Crystal	Space group	System	Method	Remark	Result
ordered AlAs$_{0.5}$Sb$_{0.5}$	R3m	-	LAK	-	hole mass (harmonic mean over directions) 0.234 m_e
AlNO$_4$	P3$_1$21	under +4.5% shear between [0001] and [1$\bar{1}$00]	r²SCAN	doubtful	hole mass (harmonic mean over directions) 5.910 m_e
Zr$_3$Si$_5$C$_8$	P3m1	under uniaxial strain of -1% in the [0001] direction	LDA	-	hole mass (harmonic mean over directions) 0.346 m_e
Hf2Zr2SnO10	R-3m	-	r²SCAN	-	hole mass (harmonic mean over directions) 0.858 m_e
Mg$_4$CBr$_4$	I4/mmm	1.5 GPa	GLLB-SC	doubtful	hole mass (harmonic mean over directions) 0.683 m_e
RbAgI$_2$	P$\bar{3}$m1	-	PBE+D3(BJ)	-	hole mass (harmonic mean over directions) 0.838 m_e
Hg$_3$Zn$_2$CdS$_3$Se$_3$	P31m	-	RPBE	-	hole mass (harmonic mean over directions) 0.121 m_e
WMo3S8	-	sheet, +3% uniaxial strain along a shortest lattice vector	PBEsol	-	hole mass (harmonic mean over directions) 2.809 m_e; energy relative to the unstrained cell 9.668 meV/atom; uniaxial stress, positive in tension 3.613 N/m